| crystal | symmetry | case | method | surface energy γ [J/m²] |
|---|---|---|---|---|
| Fe3Si (triiron silicide) | P63/mmc | (0001) slab, 6.1 Å thick film | SevenNet-0 (machine-learned potential) | 1.78 |